First-principles data

r2SCAN with semicore states run on underdense amorphous InGaZnO4 of density 4.75 g/cm³, O atom (bonded to 2 Ga and 1 Zn at 1.83 to 1.91 Å), defect-free quenched configuration #7 (remark: such values missed their lab check; a learned potential made the glass) finished: ¹⁷O quadrupole coupling constant (C_Q) = 4.80 MHz